Compound  Symmetry  Case  Theory  Remark  Result  experiment
monoclinic SnH2F2  #4  Ga substituting for Sn, substitution level 1/6  rVV10  -  substitution energy 1.21 eV  -
monoclinic PbLi2K2O4  #12  neutral interstitial Li, vs. pure elements, 27 atoms/cell  SevenNet-0 (machine-learned potential)  -  energy of formation -1.24 eV  -
trigonal SbTeBr  #156  atomically thin sheet, 2 monolayers  rVV10  -  CBM effective mass 0.24 m_0  -
Pb6CdTe7  I4/mmm  neutral Cd-on-Pb antisite (site 1 of 3), 28-atom cell  HSE06 hybrid DFT  -  calculated largest eigenvalue gap in the neighborhood of the Fermi level 0.704 eV; calculated occupied-unoccupied gap 0.704 eV  -
orthorhombic AlZr3N  #63  Sc substituting for Zr (15-fold site), substitution level 1/18  PET-OMat-S (machine-learned potential)  -  substitution energy 0.08 eV  -
cubic Au2MnMg (110)  #225  d_slab = 6.8 Å  r²SCAN+rVV10  -  total magnetic moment per atom 1.15 μ_B/atom  -
tetragonal GaFe6Si  #123  -  HSE06 hybrid DFT  -  mean density of states in a window of roughly ±0.4 eV centred on E_F 0.393 states/eV per atom; spin polarisation near the Fermi level -39.50 %; highest spin moment of any atom 2.871 μ_B  -
Rb2Cd2SSe2  C2/m  -  PET-OMAD-S+D3(BJ) (machine-learned potential)  -  average volume per atom 28.7 Å^3/atom  -
Cu2Sb-type MnAlGe  P4/nmm  -  DFT-LDA  -  mean density of states in a window of roughly ±0.4 eV centred on E_F 0.625 states/eV per atom; spin polarisation near the Fermi level -32.57 %; highest spin moment of any atom 1.950 μ_B  ordered moment 1.7 μB (Cu2Sb type, for Mn, M(I) site)
PtPd8As2  C2/m  (110) surface, 11.5 Å film  r²SCAN+SOC  -  mean density of states in a window of roughly ±0.2 eV centred on E_F 0.618 states/eV per atom  -
rhombohedral Bi2SrO4  #166  atomically thin sheet, 2 monolayers  HSE06+D3  -  calculated electronic band gap 3.34 eV  -
SnGe11  Pm  P substituting for Ge (site 1 of 11), 1 in 44  SevenNet-0 (machine-learned potential)  -  substitution energy -0.02 eV  -
tetragonal AuPd4Nb5  #123  -  PET-OMAD-S (machine-learned potential)  -  bulk modulus K 185 GPa  -
orthorhombic SnSi3CGe3 (010)  #38  d_slab = 12.3 Å  r2SCAN meta-GGA  doubtful: it includes the strain energy of another functional's geometry  γ_surf 0.46 J/m2  -
tetragonal In2Ba4O (001)  #141  d_slab = 7.6 Å  DFT (PBEsol)  -  γ_surf 0.47 J/m2  -
monoclinic CdMgTe2 (010)  #12  d_slab = 6.3 Å  r2SCAN meta-GGA  -  work function φ 4.75 eV  -
tetragonal Cu2TiSb  #123  neutral Ti antisite on the Sb site, supercell of 32 atoms  SG4  -  mean density of states in a window of roughly ±0.4 eV centred on E_F 0.662 states/eV per atom  -
tetragonal Fe4MoHf5 (110)  #123  d_slab = 6.6 Å  r²SCAN+rVV10  doubtful: it includes the strain energy of another functional's geometry  γ_surf 2.47 J/m2  -
La4IrSe2S  P2/m  Te substituting for Se (site 2 of 2), 1 in 8  HSEsol  -  mean density of states in a window of roughly ±0.4 eV centred on E_F 0.497 states/eV per atom  -
calcite-type FeBO3  -  neutral O vacancy, supercell of 40 atoms  r²SCAN50  -  calculated occupied-unoccupied gap 4.667 eV; net μ_spin per cell 0.000 μ_B; highest spin moment of any atom 4.451 μ_B  -
orthorhombic AlGa2PtLa (100)  #44  d_slab = 12.8 Å  BEEF-vdW  -  work function φ 4.16 eV  -
hexagonal CoRu3 (10-10)  #194  d_slab = 13.7 Å  r2SCAN meta-GGA  doubtful: it includes the strain energy of another functional's geometry  γ_surf 2.76 J/m2  -
monoclinic SnSi2Ge3  #12  -  SevenNet-0 (machine-learned potential)  -  Voigt–Reuss–Hill shear modulus 16.83 GPa; Young's modulus (Voigt–Reuss–Hill average) 45.61 GPa; Voigt-Reuss-Hill Poisson ratio ν_VRH 0.355; empirical Vickers hardness estimate 2.542 GPa; speed of sound (longitudinal, polycrystalline) 4.082 km s⁻¹; polycrystalline transverse sound velocity 1.937 km s⁻¹  -
rhombohedral CuAgCo2 (11-20)  #166  d_slab = 3.9 Å  r2SCAN meta-GGA  -  work function φ 4.30 eV  -
monoclinic GaIn3Se4  #6  atomically thin sheet, 1 monolayer  PBEsol+D3  doubtful  electron affinity χ 4.47 eV  -
Cd3STe2  Imm2  (100) surface, 11.1 Å film  SCAN  -  IP 5.67 eV  -
rhombohedral SnHfMg2O6  #146  neutral Mg vacancy (site 2 of 2), vs. pure elements, 40 atoms/cell  PET-OMat-S (machine-learned potential)  -  energy of formation 8.17 eV  -
monoclinic PdPt2Ge  #12  -  r2SCAN meta-GGA  -  mean density of states in a window of roughly ±0.4 eV centred on E_F 0.292 states/eV per atom  -
monoclinic Sc4AsTe4 (010)  #12  d_slab = 8.0 Å  HSE06 hybrid DFT  doubtful: it includes the strain energy of another functional's geometry  γ_surf 0.79 J/m2  -
monoclinic In2AgBa2  #12  Tl substituting for In (3-fold site), substitution level 1/12  rev-vdW-DF2  -  mean density of states in a window of roughly ±0.4 eV centred on E_F 0.592 states/eV per atom  -
Cs2NiCl5  I4mm  -  N12  -  highest spin moment of any atom 0.630 μ_B  -
tetragonal YMg2Sr (110)  #123  d_slab = 8.4 Å  optB88-vdW  -  work function φ 2.13 eV  -